DFT results

When Ca2LaCu2GaO7 (space group Ima2) is calculated with DFT (r2SCAN), the NN Ga–O separation is 1.81 Å, the NN Cu–O separation is 1.93 Å, the NN Ca–O separation is 2.29 Å and the NN La–O separation is 2.46 Å.

When YMg2ZrAu4 (space group P4/mmm) is calculated with DFT (r2SCAN), the interband ε_2 at 0.5 eV is 73, the interband ε_2 at 0.75 eV is 34, the interband ε_2 at 1 eV is 22, the interband ε_2 at 1.25 eV is 16, the interband ε_2 at 1.5 eV is 12 and the interband ε_2 at 2 eV is 8.8.

We ran r2SCAN+rVV10 on Ba4Sn2Bi5 (space group P2/m) and found that its C44 is 21.1 GPa, its C55 is 12.1 GPa, its C66 is 20.1 GPa, its C15 is -3.7 GPa, its C25 is 3.7 GPa and its C35 is -2.9 GPa.

When C20H12Cl2HgN2 (space group P2/c) is calculated with r2SCAN+rVV10 shifted to the HSE06 gap, the n(0) is 2.01, the optical dielectric constant is 4.06, the refractive index at 589 nm is 2.25, the birefringence Δn at long wavelengths is 0.181, the 589 nm birefringence is 0.429 and the Abbe number V_d is 3.5.